Computed values

| compound | symmetry | method | result |
|---|---|---|---|
| tetragonal ScTi2Mo | P4/mmm, No. 123 | DFT-r2SCAN | states at the Fermi level per eV per atom of its element (Sc 3d) 0.69; states at the Fermi level per eV per atom of its element (Ti 3d) 0.78; states at the Fermi level per eV per atom of its element (Mo 4d) 0.76 |
| orthorhombic BaRuSb2 | Cmcm, No. 63 | r²SCAN+rVV10 | states at the Fermi level per eV per atom of its element (Ba 5d) 0.36; states at the Fermi level per eV per atom of its element (Ru 4d) 1.01; states at the Fermi level per eV per atom of its element (Sb 5s) 0.041; states at the Fermi level per eV per atom of its element (Sb 5p) 0.36 |
| monoclinic TlReOBr4 | C2/m, No. 12 | r²SCAN+rVV10 | states at the Fermi level per eV per atom of its element (Tl 6s) 0.002; states at the Fermi level per eV per atom of its element (Tl 6p) 0.006; states at the Fermi level per eV per atom of its element (Re 5d) 0.29; states at the Fermi level per eV per atom of its element (O 2p) 0.13; states at the Fermi level per eV per atom of its element (Br 4p) 0.015 |
| orthorhombic Y6MgZn2 | Immm, No. 71 | DFT-r2SCAN | states at the Fermi level per eV per atom of its element (Y 4d) 0.99; states at the Fermi level per eV per atom of its element (Zn 3d) 0.015 |
| tetragonal Y2ScMgC | P4/mmm, No. 123 | DFT-r2SCAN | states at the Fermi level per eV per atom of its element (Y 4d) 1.14; states at the Fermi level per eV per atom of its element (Sc 3d) 0.79; states at the Fermi level per eV per atom of its element (C 2p) 0.049 |
| monoclinic La6SbAs2P3 | C2/m, No. 12 | r²SCAN+rVV10 | states at the Fermi level per eV per atom of its element (La 5d) 0.035; states at the Fermi level per eV per atom of its element (La 4f) 0.009; states at the Fermi level per eV per atom of its element (Sb 5s) 0.00; states at the Fermi level per eV per atom of its element (Sb 5p) 0.090; states at the Fermi level per eV per atom of its element (As 4s) 0.00; states at the Fermi level per eV per atom of its element (As 4p) 0.026 |
| trigonal ScNi8In3 | P3m1, No. 156 | DFT-r2SCAN | states at the Fermi level per eV per atom of its element (Sc 3d) 0.34; states at the Fermi level per eV per atom of its element (Ni 3d) 0.92; states at the Fermi level per eV per atom of its element (In 5s) 0.11; states at the Fermi level per eV per atom of its element (In 5p) 0.27 |
| ThHf2N4 | Cmcm | DFT-r2SCAN | states at the Fermi level per eV per atom of its element (Th 6d) 0.009; states at the Fermi level per eV per atom of its element (Th 5f) 0.005; states at the Fermi level per eV per atom of its element (Hf 5d) 0.009; states at the Fermi level per eV per atom of its element (N 2p) 0.019 |
| monoclinic Sc2Pd3Au4 | C2/m, No. 12 | DFT-r2SCAN | states at the Fermi level per eV per atom of its element (Sc 3d) 0.74; states at the Fermi level per eV per atom of its element (Pd 4d) 0.20; states at the Fermi level per eV per atom of its element (Au 5d) 0.079 |
| hexagonal ErAuSn | P63mc, No. 186 | DFT-r2SCAN | states at the Fermi level per eV per atom of its element (Er 5d) 0.20; states at the Fermi level per eV per atom of its element (Au 5d) 0.035; states at the Fermi level per eV per atom of its element (Sn 5s) 0.004; states at the Fermi level per eV per atom of its element (Sn 5p) 0.069 |
| orthorhombic YIrB4 | Cmmm, No. 65 | DFT-r2SCAN | states at the Fermi level per eV per atom of its element (Y 4d) 0.17; states at the Fermi level per eV per atom of its element (Ir 5d) 0.38; states at the Fermi level per eV per atom of its element (B 2p) 0.11 |
| tetragonal CoPdSn4 | P4/mmm, No. 123 | DFT-r2SCAN | states at the Fermi level per eV per atom of its element (Co 3d) 0.74; states at the Fermi level per eV per atom of its element (Pd 4d) 0.15; states at the Fermi level per eV per atom of its element (Sn 5s) 0.083; states at the Fermi level per eV per atom of its element (Sn 5p) 0.24 |